{"compound": "Li2Fe2Ru2O9", "space_group": "Pbcn", "system": "(101) surface", "method": "r2SCAN meta-GGA", "surface energy per unit area [J/m²]": 1.09}
{"compound": "SrCaSc2O5", "space_group": "P21/m, No. 11", "method": "r2SCAN meta-GGA", "magnetization M [μ_B/atom]": 0.00}
{"compound": "CdZn4O5", "space_group": "Cmc21", "method": "r2SCAN meta-GGA", "average volume per atom [Å^3/atom]": 12.2}
{"compound": "Cu2PtGe", "space_group": "Pmmn, No. 59", "system": "no spin", "method": "r2SCAN meta-GGA", "formation energy from the elements [eV atom⁻¹]": -0.16}
{"compound": "BaIrO5", "space_group": "P-1", "method": "r2SCAN meta-GGA", "maximum on-site magnetic moment [Bohr magnetons]": 0.25, "saturation magnetisation μ_0M_s [T]": 0.00, "ferromagnetic stabilization energy relative to the lowest competing magnetic order [meV per magnetic atom]": -30}
{"compound": "Ta8Mn7In5", "space_group": "P-4m2, No. 115", "method": "PBEsol+DMFT at 600 K with a fixed double counting", "proportion of states on the magnetic ions at the poorer edge of the DMFT band gap, defined as 0 if the gap is absent or set by a broad band [%]": 0.00}
{"compound": "Zr2WN4", "space_group": "Cm, No. 8", "method": "r2SCAN meta-GGA", "formation energy from the elements [eV atom⁻¹]": -1.30}
{"compound": "MnFeB(10-10) surface", "space_group": "P63mc, No. 186", "system": "no spin", "method": "DFT (PBEsol)", "vacuum work function [eV]": 4.92}
{"compound": "K7Ti8Te16", "space_group": "R-3m", "system": "double counting: fixed, bands: pbesol, kelvin: 600", "method": "PBEsol+DMFT at 600 K with a fixed double counting, paramagnetic", "energy gap from paramagnetic DMFT [eV]": 0.0, "DMFT mass enhancement": 1.68, "Sommerfeld coefficient γ per formula unit from DMFT [mJ/(mol K²)]": 142.0, "largest long-lived local moment along one axis in paramagnetic DMFT [Bohr magnetons]": 0.62, "largest equal-time local moment ⟨m_z²⟩^(1/2) from dynamical mean-field theory (DMFT) [Bohr magnetons]": 1.64}
{"compound": "iron(III) vanadate-II", "method": "r2SCAN+U", "current spin polarization P (maximized over direction) [%]": 0.00, "maximal altermagnetic spin-splitting energy [eV]": 0.00, "average AM spin splitting [eV]": 0.000, "stabilization energy of the best altermagnetic state over the best non-altermagnetic state [meV per magnetic atom]": -2.8}
{"compound": "Ba3GaAs3", "space_group": "Pnma, No. 62", "method": "HSEsol", "calculated minimum vertical gap between the valence and conduction bands [eV]": 1.25, "mass density [g/cm^3]": 5.26, "E_hull (compound itself excluded from the hull) [meV per atom]": -48, "observed": "Ba3GaAs3 (orthorhombic): density = 5.17 g/cm³ (200 K, calculated from X-ray cell)"}
{"compound": "dititanium carbide (Ti2C)", "space_group": "Pn-3m, No. 224", "system": "(310) surface plane", "method": "r2SCAN meta-GGA", "remark": "perhaps lowered by a distortion", "surface energy per unit area [J/m²]": 0.10}
{"compound": "Sr3Nb2CS4", "space_group": "C2/c, No. 15", "method": "r2SCAN meta-GGA", "average volume per atom [Å^3/atom]": 23.0}
{"compound": "Cu2BeO3", "space_group": "I-4m2", "method": "HSE06 hybrid DFT", "calculated minimum vertical gap between the valence and conduction bands [eV]": 2.93, "mass density [g/cm^3]": 5.43, "E_hull (compound itself excluded from the hull) [meV per atom]": 26}
{"compound": "ZrOS", "space_group": "P-62m", "method": "r2SCAN meta-GGA", "modulus of rigidity [GPa]": 45, "Young's modulus (Y) [GPa]": 124}
{"compound": "MnZrSe3", "space_group": "Fddd, No. 70", "method": "r2SCAN+rVV10", "maximum on-site magnetic moment [Bohr magnetons]": 4.32, "saturation magnetisation μ_0M_s [T]": 0.00, "ferromagnetic stabilization energy relative to the lowest competing magnetic order [meV per magnetic atom]": -42}